Compound; Case; Functional; Remark; Kinetic energy associated with the fragment's normal velocity at 14.8 fs [eV]; Kinetic energy associated with the fragment's normal velocity at 28.3 fs [eV]; Kinetic energy associated with the fragment's normal velocity at 46.3 fs [eV]; Kinetic energy associated with the fragment's normal velocity at 64.3 fs [eV]; Kinetic energy associated with the fragment's normal velocity at 85.3 fs [eV]; Kinetic energy associated with the fragment's normal velocity at 112.3 fs [eV]
a-HfO2 with 6.7 OH nm⁻²; recoil ejection of Hf(OH) from the surface, 14.71 eV recoil of Hf(OH) as a whole along the outward surface normal, 6 Hf-O bonds to the surface, Hf 2.22 Å below the highest atom, 1.19 nm² cell, 0 K, single trajectory, departing fragment = kicked atoms plus any ligands still attached, minus any atoms that broke away; r2SCAN molecular dynamics; "may be off, as the trajectory didn't conserve energy well; a learned potential made the glass"; 12.68; 10.23; 7.66; 6.72; 5.13; 2.32